Computed values

NbWSeTe3 (P3m1, #156)
functional: optB88-vdW
remark: doubtful: it includes the strain energy of another functional's geometry
formation enthalpy: -0.34 eV atom⁻¹

Pd9AgAu2 (P-3m1, #164)
functional: r2SCAN meta-GGA
formation enthalpy: -0.06 eV atom⁻¹

ordered AlP0.2Sb0.8 (I-4, #82)
functional: DFT (PBEsol)
formation enthalpy: -0.19 eV atom⁻¹

ordered LaIn0.5Ga0.5 (Fm-3m, #225)
functional: SevenNet-0 (machine-learned potential)
formation enthalpy: -0.53 eV atom⁻¹

V3Cu (Cmmm)
functional: HSE06 hybrid DFT
formation enthalpy: 0.01 eV atom⁻¹

V6TaMo (P4/mmm)
functional: HSE06 hybrid DFT
remark: doubtful: it includes the strain energy of another functional's geometry
formation enthalpy: -0.01 eV atom⁻¹

MgRhZnGa (F-43m, #216)
functional: optB88-vdW
formation enthalpy: -0.35 eV atom⁻¹

Hg6S2SeTe3 (P3m1, #156)
functional: r2SCAN meta-GGA
formation enthalpy: -0.18 eV atom⁻¹